Formula & Symmetry & Functional & Result \\
\hline
SrCo$_3$Pd$_4$O$_{12}$ & No. 204 & r2SCAN+U & ⟨q$_{Bader}$⟩(Sr) 1.64 e; ⟨q$_{Bader}$⟩(Co) 1.50 e; ⟨q$_{Bader}$⟩(Pd) 1.39 e; ⟨q$_{Bader}$⟩(O) -0.98 e \\
Ba$_6$Rh$_2$Au & No. 12 & r2SCAN & ⟨q$_{Bader}$⟩(Ba) 0.89 e; ⟨q$_{Bader}$⟩(Rh) -1.82 e; ⟨q$_{Bader}$⟩(Au) -1.69 e \\
Rb$_4$LiCd$_3$F$_{12}$ & No. 229 & r2SCAN & ⟨q$_{Bader}$⟩(Rb) 0.91 e; ⟨q$_{Bader}$⟩(Li) 0.93 e; ⟨q$_{Bader}$⟩(Cd) 1.54 e; ⟨q$_{Bader}$⟩(F) -0.77 e \\
Tl$_2$CuVS$_4$ & No. 70 & r2SCAN+rVV10 & ⟨q$_{Bader}$⟩(Tl) 0.67 e; ⟨q$_{Bader}$⟩(Cu) 0.51 e; ⟨q$_{Bader}$⟩(V) 1.55 e; ⟨q$_{Bader}$⟩(S) -0.85 e \\
Mo(SO$_4$)$_2$ & No. 2 & r2SCAN+U+rVV10 & ⟨q$_{Bader}$⟩(Mo) 2.43 e; ⟨q$_{Bader}$⟩(S) 4.02 e; ⟨q$_{Bader}$⟩(O) -1.31 e \\
LaGa$_2$Al & No. 40 & r2SCAN & ⟨q$_{Bader}$⟩(La) 1.36 e; ⟨q$_{Bader}$⟩(Ga) -0.70 e; ⟨q$_{Bader}$⟩(Al) 0.03 e \\
AgCrPuO$_6$ & No. 163 & r2SCAN+U & ⟨q$_{Bader}$⟩(Ag) 1.04 e; ⟨q$_{Bader}$⟩(Cr) 1.96 e; ⟨q$_{Bader}$⟩(Pu) 2.70 e; ⟨q$_{Bader}$⟩(O) -0.95 e \\
Rb$_2$U$_3$SnS$_8$ & No. 160 & r2SCAN+rVV10 & ⟨q$_{Bader}$⟩(Rb) 0.84 e; ⟨q$_{Bader}$⟩(U) 2.11 e; ⟨q$_{Bader}$⟩(Sn) 1.03 e; ⟨q$_{Bader}$⟩(S) -1.13 e \\
ScPtB$_4$ & No. 55 & r2SCAN & ⟨q$_{Bader}$⟩(Sc) 1.71 e; ⟨q$_{Bader}$⟩(Pt) -0.54 e; ⟨q$_{Bader}$⟩(B) -0.29 e \\
SrCaIr$_2$Si$_2$ & No. 99 & r2SCAN & ⟨q$_{Bader}$⟩(Sr) 1.26 e; ⟨q$_{Bader}$⟩(Ca) 1.30 e; ⟨q$_{Bader}$⟩(Ir) -1.53 e; ⟨q$_{Bader}$⟩(Si) 0.25 e \\
AgNTi$_{3}$ & No. 63 & r2SCAN & ⟨q$_{Bader}$⟩(Ti) 1.23 e; ⟨q$_{Bader}$⟩(Ag) -1.68 e; ⟨q$_{Bader}$⟩(N) -2.00 e \\
Rb$_2$CrBrCl$_3$ & No. 41 & r2SCAN+U+rVV10 & ⟨q$_{Bader}$⟩(Rb) 0.87 e; ⟨q$_{Bader}$⟩(Cr) 1.36 e; ⟨q$_{Bader}$⟩(Br) -0.76 e; ⟨q$_{Bader}$⟩(Cl) -0.78 e \\
Sc$_2$Si$_9$B$_{36}$C & No. 8 & r2SCAN & ⟨q$_{Bader}$⟩(Sc) 1.78 e; ⟨q$_{Bader}$⟩(Si) 1.18 e; ⟨q$_{Bader}$⟩(B) -0.32 e; ⟨q$_{Bader}$⟩(C) -2.52 e \\
Cr2Rh9Pd & P4/mmm & r2SCAN & ⟨q$_{Bader}$⟩(Cr) 1.03 e; ⟨q$_{Bader}$⟩(Rh) -0.22 e; ⟨q$_{Bader}$⟩(Pd) -0.09 e \\
Y2Ru2Zn3 & C2/m & r2SCAN & ⟨q$_{Bader}$⟩(Y) 1.62 e; ⟨q$_{Bader}$⟩(Ru) -1.28 e; ⟨q$_{Bader}$⟩(Zn) -0.23 e \\
Sc3Ir2Zn & P4/mmm & r2SCAN & ⟨q$_{Bader}$⟩(Sc) 1.59 e; ⟨q$_{Bader}$⟩(Ir) -1.83 e; ⟨q$_{Bader}$⟩(Zn) -1.11 e \\